Calculated properties

GaIn2Sc2La (space group No. 139) by vdW-DF-cx (remark: doubtful: it includes the strain energy of another functional's geometry) -> ΔE_mix vs. P4/mmm LaSc2In3 and P4/mmm LaSc2Ga3 22.95 meV atom⁻¹
Ga5InSc4La2 (space group No. 139) by WC (remark: doubtful: it includes the strain energy of another functional's geometry) -> ΔE_mix vs. P4/mmm LaSc2In3 and P4/mmm LaSc2Ga3 13.14 meV atom⁻¹